First-principles data

amorphous InGaZnO_x (In/Ga/Zn molar ratio 1/2/1), Ga atom (neighbours O at 1.81, 1.84, 1.85 and 1.87 Å; nearest metal Zn at 3.07 Å; 2.66 Å from the defect) at interstitial H (charge 0; as H on metal; nearest metals Ga at 1.7 Å, Ga at 2.7 Å, In at 2.9 Å, Ga at 3.0 Å and Ga at 3.1 Å); LAK on r²SCAN geometries (remark: a learned potential made the glass; the isotropic part lacks core polarization; this form is never the stable one in HSE06); isotropic ⁶⁹Ga hyperfine coupling -40.3 MHz; principal ⁶⁹Ga hyperfine value (smallest in size) -37.5 MHz; principal ⁶⁹Ga hyperfine value (middle in size) -40.8 MHz; principal ⁶⁹Ga hyperfine value (largest in size) -42.5 MHz
amorphous InGaZnO_x (In/Ga/Zn molar ratio 5/1/3), Zn atom (bonded to 5 O at 1.99 to 2.20 Å), pristine structure from quench run 3; r²SCAN with semicore states (remark: such values missed their lab check; a learned potential made the glass); quadrupole coupling C_Q of ⁶⁷Zn 14.2 MHz